With rev-vdW-DF2, we obtain for an adlayer of CH₃C on Al/Cu-terminated θ-CuAl₂(101) (in-plane cell area 1.41 nm²) (remark: not checked against measurements; the surface itself rearranges; at best metastable in rev-vdW-DF2) a mean formation energy per adsorbate (7.1 per nm², against CH4(g) and H2(g)) of 2.36 eV.